Computed values

* U3V2O11(SeO4)3 (C2): r²SCAN+D4 formation energy -2.07 eV/atom
* orthorhombic K2H2C(CO3) (Cmcm): r²SCAN+rVV10 formation energy -1.31 eV/atom
* Li2MgBr4 (Cmmm): r²SCAN+rVV10 formation energy -1.73 eV/atom
* monoclinic LiAlGeSiN4 (Pc): DFT-r2SCAN formation energy -1.07 eV/atom
* trigonal CsGa(SO4)2 (P-3): r²SCAN+rVV10 formation energy -1.83 eV/atom
* orthorhombic AgMoO2(AsO4) (Pna2_1): r²SCAN+rVV10 formation energy -1.50 eV/atom
* trigonal Al7Ge13Si4Te8 (P3m1): optB86b-vdW formation energy -0.10 eV/atom
* tetragonal BaFe10Ge5 (P4/m): DFT-r2SCAN formation energy -0.07 eV/atom
* orthorhombic Pb3TaF11 (Fmmm): r²SCAN+rVV10 formation energy -3.00 eV/atom
* Rb6CuZnNb3Te12 (P-1): r²SCAN+rVV10 formation energy -0.79 eV/atom
* tetragonal CoCuAl2 (P4/mmm): DFT-r2SCAN formation energy -0.41 eV/atom
* orthorhombic BaCu2SnSeS3 (Ama2): DFT-r2SCAN formation energy -0.94 eV/atom
* trigonal Ag2HfS3 (P31m): r²SCAN+rVV10 formation energy -0.94 eV/atom
* tetragonal K3MoO5 (I4/mcm): r²SCAN+U formation energy -1.90 eV/atom
* trigonal Mg3ZnO3(OH)F (P-3m1): HSE06+D3 formation energy -2.46 eV/atom
* Cs(H2S)2(SeH) (Pmc21): DFT-HSE06 formation energy -0.39 eV/atom
* tetragonal NbS (I4_1md): DFT-r2SCAN formation energy -1.08 eV/atom
* rhombohedral Zr8ON8 (R3m): DFT-r2SCAN formation energy -2.02 eV/atom
* triclinic Pb4LuNb3O13 (P1): DFT-r2SCAN formation energy -2.47 eV/atom
* Na3NbSe4 (Fdd2): r²SCAN+rVV10 formation energy -1.16 eV/atom
* hexagonal La2Si3O9 (P6_3/m): DFT-r2SCAN formation energy -3.35 eV/atom
* tetragonal CuBe2InSe4 (I-4): DFT-HSE06 formation energy -0.74 eV/atom
* GaTi2VO8 (Pc): r²SCAN+rVV10 formation energy -2.86 eV/atom
* SrCaBN2Cl (Pnma): DFT-r2SCAN formation energy -1.63 eV/atom